Compound & Functional & Remark & Harmonic heat capacity (100 K) [J/(g K)] & Harmonic heat capacity (150 K) [J/(g K)] & Harmonic heat capacity (200 K) [J/(g K)] & Harmonic heat capacity (250 K) [J/(g K)] & Harmonic heat capacity (300 K) [J/(g K)] & Harmonic heat capacity (400 K) [J/(g K)] \\
\hline
hafnium aluminum zirconium oxide glass (Hf0.64Al0.18Zr0.18O1.91) & r2SCAN+rVV10 & a learned potential made the glass & 0.127 & 0.195 & 0.250 & 0.292 & 0.323 & 0.363 \\
zinc tungsten indium oxide glass (Zn0.68W0.2In0.12O1.46) & r2SCAN+rVV10 & a learned potential made the glass & 0.199 & 0.275 & 0.332 & 0.373 & 0.404 & 0.444 \\